M-type HoTaO₄ by r2SCAN → density 9.39 g cm⁻³, energy relative to competing phases -66 meV atom⁻¹
trigonal Ag₂Hg₂NiF₁₈ in P-3 by r²SCAN+rVV10 → density 5.65 g cm⁻³, energy relative to competing phases 16 meV atom⁻¹, E_coh per atom 2.49 eV/atom
monoclinic Mo₂Pt in P2₁/m, no spin by r2SCAN → density 13.92 g cm⁻³, E_coh per atom 5.82 eV/atom, density of states at the Fermi level 0.595 per eV per atom
monoclinic Nd₂ThPt₂ in C2/m by r2SCAN → density 11.04 g cm⁻³, energy relative to competing phases 26 meV atom⁻¹, density of states at the Fermi level 0.72 per eV per atom
NaPb2BiS4 in P2/m by r²SCAN+rVV10 → density 6.54 g cm⁻³, energy relative to competing phases 31 meV atom⁻¹, E_coh per atom 3.53 eV/atom
tetragonal KBa₄O₄ in I4/m, no spin by r2SCAN → density 4.87 g cm⁻³, E_coh per atom 4.60 eV/atom, density of states at the Fermi level 0.274 per eV per atom
hexagonal BaTa₂O₆ in P6₃/mcm by r2SCAN → density 7.02 g cm⁻³, E_coh per atom 7.16 eV/atom [expt.: BaTa2O6 (hexagonal, P6/mmm): density = 7.65 g/cm³ (experimental density)]
rhombohedral Na₃Ba₃Ca₃ScB₆N₁₂ in R3m by r2SCAN → density 3.50 g cm⁻³, E_coh per atom 5.26 eV/atom
NiInHfTe2 in Pmna by r2SCAN → density 7.66 g cm⁻³, energy relative to competing phases 203 meV atom⁻¹, E_coh per atom 4.08 eV/atom, density of states at the Fermi level 0.46 per eV per atom
orthorhombic Ca₃Cu₁₂NiO₁₆ in Fmm2 by HSE06 → density 5.80 g cm⁻³, energy relative to competing phases 81 meV atom⁻¹
MgHfZr2N4 in P63/mmc by r2SCAN → density 7.88 g cm⁻³, energy relative to competing phases 51 meV atom⁻¹, E_coh per atom 6.59 eV/atom, density of states at the Fermi level 0.11 per eV per atom
hexagonal Li₂Ca₆NiCu₃As₆ in P-62m by BEEF-vdW → density 4.23 g cm⁻³, energy relative to competing phases 37 meV atom⁻¹, density of states at the Fermi level 0.23 per eV per atom
rhombohedral Ti₄Ta₂Sn₃C₄ in R3m by r2SCAN → density 8.46 g cm⁻³, energy relative to competing phases 32 meV atom⁻¹, E_coh per atom 6.47 eV/atom, density of states at the Fermi level 0.30 per eV per atom
tetragonal LaAg₂Cd₈Sn in I4₁/amd by r2SCAN → density 8.55 g cm⁻³, energy relative to competing phases 47 meV atom⁻¹, E_coh per atom 1.97 eV/atom, density of states at the Fermi level 0.29 per eV per atom
orthorhombic Ba₂InSb₂F in P2₁2₁2₁ by r²SCAN+rVV10 → density 5.68 g cm⁻³, energy relative to competing phases -20 meV atom⁻¹, E_coh per atom 4.05 eV/atom
hexagonal MnAs in P6₃/mmc by r2SCAN → density 6.03 g cm⁻³, energy relative to competing phases 30 meV atom⁻¹, E_coh per atom 3.47 eV/atom, density of states at the Fermi level 0.30 per eV per atom [expt.: MnAs (hexagonal, P63/mmc): density = 6.2 g/cm³ (X-ray diffraction)]
orthorhombic NbFe₁₀Co₁₆Ni₈Ga₁₃ in Pmm2 by r2SCAN → density 8.67 g cm⁻³, energy relative to competing phases 45 meV atom⁻¹, E_coh per atom 4.49 eV/atom, density of states at the Fermi level 0.34 per eV per atom
CsTa8B2Te8 in P4/m by r2SCAN → density 8.59 g cm⁻³, E_coh per atom 5.61 eV/atom, density of states at the Fermi level 0.429 per eV per atom
trigonal ZrPo₂ in P-3m1 by r²SCAN+D4 → density 8.35 g cm⁻³, energy relative to competing phases -84 meV atom⁻¹, density of states at the Fermi level 0.30 per eV per atom
trigonal Ca₆Sc₂O₉ in P-31m by r2SCAN → density 3.43 g cm⁻³, energy relative to competing phases 82 meV atom⁻¹, E_coh per atom 6.04 eV/atom
trigonal Li₆BaCa₃P₂N₈ in P-3m1 by r2SCAN → density 3.36 g cm⁻³, energy relative to competing phases 34 meV atom⁻¹, E_coh per atom 4.11 eV/atom
tistarite (Ti₂O₃) by r2SCAN → density 4.63 g cm⁻³, energy relative to competing phases -21 meV atom⁻¹, E_coh per atom 6.74 eV/atom [expt.: density = 4.6 g/cm³ (trigonal), cohesive energy = 6.641 eV per atom (heats of formation)]
hexagonal Cu₁₃Be₃Ge₂ in P-6m2 by r2SCAN → density 8.12 g cm⁻³, energy relative to competing phases 55 meV atom⁻¹, E_coh per atom 3.86 eV/atom, density of states at the Fermi level 0.31 per eV per atom
rhombohedral Pb₂TeI₂ in R-3m by rev-vdW-DF2 → density 6.71 g cm⁻³, energy relative to competing phases 9 meV atom⁻¹